| Formula | System | Functional | Remark | Result |
|---|---|---|---|---|
| two-atom system of uncharged Ca and Ni in free space | lowest electronic state found, head-on collision, by centre-of-mass energy | scalar-relativistic PBE0 | not checked against measurements | internuclear separation at closest approach for E = 1000 eV 0.507 angstrom; internuclear separation at closest approach for E = 3000 eV 0.3394 angstrom |
| two-atom system of uncharged Cl and Xe in free space | lowest electronic state found, head-on collision, by centre-of-mass energy | scalar-relativistic PBE0 | not checked against measurements | internuclear separation at closest approach for E = 1 eV 2.290 angstrom; internuclear separation at closest approach for E = 3 eV 2.065 angstrom; internuclear separation at closest approach for E = 10 eV 1.765 angstrom; internuclear separation at closest approach for E = 30 eV 1.469 angstrom; internuclear separation at closest approach for E = 100 eV 1.154 angstrom; internuclear separation at closest approach for E = 300 eV 0.857 angstrom |
| an isolated pair of neutral Mg and Ge atoms | lowest electronic state found, head-on collision, by centre-of-mass energy | scalar-relativistic ωB97M-V | not checked against measurements | internuclear separation at closest approach for E = 1000 eV 0.4558 angstrom; internuclear separation at closest approach for E = 3000 eV 0.3018 angstrom |
| two-atom system of uncharged Ne and Ag in free space | lowest electronic state found, head-on collision, by centre-of-mass energy | scalar-relativistic Hartree-Fock | not checked against measurements | internuclear separation at closest approach for E = 1000 eV 0.4888 angstrom; internuclear separation at closest approach for E = 3000 eV 0.3206 angstrom |
| two-atom system of uncharged Ge and Pd in free space | lowest electronic state found, head-on collision, by centre-of-mass energy | scalar-relativistic LDA | not checked against measurements | internuclear separation at closest approach for E = 1000 eV 0.626 angstrom; internuclear separation at closest approach for E = 3000 eV 0.4534 angstrom |
| two-atom system of uncharged Cr and W in free space | lowest electronic state found, head-on collision, by centre-of-mass energy | scalar-relativistic LDA | not checked against measurements | internuclear separation at closest approach for E = 300 eV 0.833 angstrom; internuclear separation at closest approach for E = 1000 eV 0.629 angstrom; internuclear separation at closest approach for E = 3000 eV 0.4537 angstrom |
| an isolated pair of neutral Br and Hf atoms | lowest electronic state found, head-on collision, by centre-of-mass energy | scalar-relativistic PBE0 | not checked against measurements; lacks spin-orbit coupling, which matters here | internuclear separation at closest approach for E = 1 eV 1.857 angstrom; internuclear separation at closest approach for E = 3 eV 1.793 angstrom; internuclear separation at closest approach for E = 10 eV 1.647 angstrom; internuclear separation at closest approach for E = 30 eV 1.440 angstrom; internuclear separation at closest approach for E = 100 eV 1.162 angstrom |
| two-atom system of uncharged O and Se in free space | lowest electronic state found, head-on collision, by centre-of-mass energy | scalar-relativistic LDA | not checked against measurements | internuclear separation at closest approach for E = 1 eV 1.251 angstrom; internuclear separation at closest approach for E = 3 eV 1.219 angstrom; internuclear separation at closest approach for E = 10 eV 1.137 angstrom; internuclear separation at closest approach for E = 30 eV 1.009 angstrom; internuclear separation at closest approach for E = 100 eV 0.819 angstrom; internuclear separation at closest approach for E = 300 eV 0.611 angstrom |